Calculated properties

Compound  Space group  System  Theory  Result
Mg$_2$PN$_3$  #36  -2.4% [010] uniaxial strain  HSE06  longest distance from P to its first shell of neighbours 1.688 Å; mean transverse strain 0.812 %
Ga$_2$AlPAs$_2$  #44  -  PBEsol  longest distance from P to its first shell of neighbours 2.386 Å
La$_4$Ni$_4$Ge$_2$AsP  #44  +0.8% [010] uniaxial strain  r2SCAN  longest distance from P to its first shell of neighbours 2.324 Å; mean transverse strain -0.203 %
Na$_6$AsPS$_8$  #6  +2% [001] uniaxial strain  r2SCAN  longest distance from P to its first shell of neighbours 2.049 Å; mean transverse strain -0.796 %
Ga$_3$Al$_5$PAs$_7$  #6  -1.6% [001] uniaxial strain  HSE06  longest distance from P to its first shell of neighbours 2.412 Å; mean transverse strain 0.327 %
Ca5Ga2P4  Cmce  -  r2SCAN  longest distance from P to its first shell of neighbours 2.867 Å
In$_4$AlP$_3$Sb$_2$  #44  external pressure of 2 GPa  HSE06  longest distance from P to its first shell of neighbours 2.566 Å; change in volume -3.044 %
C7H5P  Pc  +1% uniaxial strain along [010]  HSE06+D3  longest distance from P to its first shell of neighbours 1.720 Å
WGaP  #5  (001)-plane biaxial strain: +1.5%  r2SCAN  longest distance from P to its first shell of neighbours 3.174 Å; strain normal to the (001) plane -0.903 %
Ga$_3$Al$_3$Sb$_2$PAs$_3$  #8  -1.5% [100] uniaxial strain  HSE06  longest distance from P to its first shell of neighbours 2.435 Å; mean transverse strain 0.372 %
Ga$_3$BN$_3$P  #8  external pressure of 9 GPa  r2SCAN  longest distance from P to its first shell of neighbours 1.912 Å; change in volume -5.078 %
AgPS  #62  external pressure of 1.5 GPa  HSE06  longest distance from P to its first shell of neighbours 2.421 Å; change in volume -2.470 %
Ga$_3$In$_3$P$_2$Sb$_4$  #8  (001)-plane biaxial strain: +1.5%  PBEsol  longest distance from P to its first shell of neighbours 2.661 Å; strain normal to the (001) plane -0.820 %
NaZrPO$_5$  #15  (001)-plane biaxial strain: +2.4%  r2SCAN  longest distance from P to its first shell of neighbours 1.546 Å; strain normal to the (001) plane -1.730 %
BaHfAsPO$_8$  #8  (100)-plane biaxial strain: +0.8%  HSE06  longest distance from P to its first shell of neighbours 1.550 Å; strain normal to the (100) plane -0.646 %
LiMoPO  #51  -  r2SCAN  longest distance from P to its first shell of neighbours 2.568 Å